bare Ru(0001) slab, surface Ru atom (bonded to H and 9 Ru, and to C of the adsorbate; level with the adsorbate-free surface's top heavy atom; one of 2 alike) beside intact adsorbed C2H4, surface coverage 0.99 nm⁻² by PBEsol ΔSCF on r2SCAN+rVV10 geometries -> core-level Ru 3d5/2 binding energy (from the Fermi level, calibrated to one measured line) 279.77 eV, core-level Ru 3d5/2 binding-energy shift (relative to the substrate's own line) -0.22 eV